When B on C's site next to interstitial C in 4H-SiC in P63mc (4H polytype, charge 0, spin 1/2, on the quasi-cubic site of C, about Cs symmetry, nucleus: C with 4 Si at 1.88 to 1.91 Å, 2.99 Å from the atom with the most spin) is calculated with r²SCAN on HSE06 geometries (remark: this charge is never the stable one; in a test radical the isotropic part was over 25% off the all-electron value), the isotropic ¹³C hyperfine coupling constant is 13.2 MHz and the ¹³C anisotropic hyperfine parameter b (A∥ = a + 2b) is 1.09 MHz.